Calculated properties

* RaBaSrSe3 [C2/m]: PBEsol (remark: doubtful: it relaxed to a cell whose proportions differ from the given one's by over 8%) calculated band gap 1.9 eV
* Co1 Ga1 Ru1 Ti1 [F-43m, no. 216], at 2 GPa: LDA calculated band gap 0.0 eV
* C4 Hf1 Nb1 Si2 [P3m1, no. 156], -1.5% biaxial strain in the (0001) plane: HSE06 calculated band gap 0.0 eV
* C1 Ni1 Rh2 Zn1 [P4/mmm, no. 123]: HSE06 calculated band gap 0.0 eV
* Mo1 O8 V2 [Cmm2, no. 35], +1% uniaxial strain along [001]: CAM-B3LYP calculated band gap 5.2 eV
* As3 Pd1 Zr2 [P-4m2, no. 115]: HSE06 calculated band gap 0.0 eV
* Cd7 S4 Se3 [R3m, no. 160]: B3LYP calculated band gap 1.8 eV
* RuRhAl2 [Fm-3m]: LDA calculated band gap 0.0 eV